First-principles data

Q: What does r2SCAN+rVV10 give for the etch step (*O)3Si(NH2) + H2O(g) → (*O)3Si(OH) + NH3(g) (H2O replacing NH2) on (101)-oriented α-cristobalite SiO2 with 4.9 single surface silanol groups per square nanometer (computational cell spanning 1.63 nm² in the surface plane) (remark: this method missed its lab check on barriers)?
A: The activation barrier (from the adsorbed state) is 1.47 eV, the transition-state energy (relative to the separated reactants) is 0.71 eV and the reverse barrier (from the adsorbed products) is 1.32 eV.

Task: estimate the HSE06-D3(BJ)//r2SCAN+rVV10 result for the reaction N-H* + Ru(C6H6)(chd) → N-Ru(chd)(C6H6·H)* (Ru(C6H6)(chd) = (benzene)(1,3-cyclohexadiene)ruthenium) on amorphous Si3N4 with 4.3 NH2 and 4.3 NH per nm² (1.16 nm² cell) (remark: r2SCAN+rVV10 missed its lab check on barriers; a lower path may exist; its edge-sharing tetrahedra may be unusually reactive; one patch of a glass that a learned potential made; the slab has a lower form).
Answer: activation barrier (from the adsorbed state) 2.00 eV and transition-state energy (relative to the separated reactants) 0.97 eV